Simulation summary

Al$_4$Sb$_3$As in Amm2 was studied in PBE+D2, where its conduction-band effective mass equals 0.09 m_e. BaSrTi$_2$O$_6$ (BST 50/50) in P4/mmm ((001) plane strained biaxially by -1.5%) was studied in DFT (PBE), where its conduction-band effective mass equals 0.58 m_e. anatase titanium(IV) oxide in I4$_1$/amd ((110) plane strained biaxially by -2%) was studied in GFN1-xTB (tight binding) (remark: doubtful), where its conduction-band effective mass equals 1.01 m_e. In the lab, unstrained TiO2 (anatase, I41/amd) shows an electron mass of 1 m_e (smallest effective mass, slightly oxygen-deficient). Within DFT (PBEsol), YSc$_6$InN$_8$ in C2/m ((001) plane strained biaxially by +3%) is found to have a conduction-band effective mass of 0.26 m_e.